Computed values

Nb6Ni16Si7 (Fm-3m); DFT (r2SCAN); bare intraband plasma frequency ħω_p: 1.78 eV; energy of the lowest plasmon mode: 20.40 eV; α_s (opaque sample): 42 %; luminous transmittance of a 10 nm thick film: 19 %; mean interband ε″ (800–2500 nm): 45
ZrRh2 (C2/m); DFT (r2SCAN); bare intraband plasma frequency ħω_p: 4.25 eV; smallest principal Drude plasma energy ħω_p: 3.61 eV; energy of the lowest plasmon mode: 10.27 eV; α_s (opaque sample): 41 %; luminous transmittance of a 10 nm thick film: 18 %; width of the energy range where the principal components of Re ε differ in sign: 0.00 eV